Crystal & System & Functional & Remark & Shortest distance across the vacancy, Ta-Ta [Å] \\
\hline
N vacancy in a stack of monoclinic HfO2(001) sandwiched between TaN(001) electrodes & in the interfacial atomic layer of the electrode at interface 1, 5 Ta nearest neighbours, areal density 7.5×10¹³ cm⁻² & r2SCAN & one site in one model & 2.79 \\